1. FeGa₂MoRu₃Sc in Cmme, (111) surface: GGA-PBEsol surface energy 2.21 J/m2
2. MgHg7Te8 in F-43m, (210) surface: r2SCAN+rVV10 surface energy 0.37 J/m2
3. magnesium telluride in Pm-3n, (110) surface: r2SCAN+rVV10 surface energy 0.28 J/m2
4. hafnium(III) nitride in R-3m, (01-12) surface: GGA-PBEsol surface energy 2.09 J/m2
5. Co2SnBr6 in I4mm, (114) surface: r2SCAN+rVV10 (remark: perhaps lowered by a distortion) surface energy 0.30 J/m2
6. Co₈LaTh₃ in P-4m2, (110) surface: r²SCAN surface energy 1.48 J/m2
7. Fe₂GeO₅ in P-1, (010) surface: r²SCAN surface energy 0.80 J/m2
8. thallium gallium selenide in Cc, (11-1) surface: r2SCAN+rVV10 surface energy 0.40 J/m2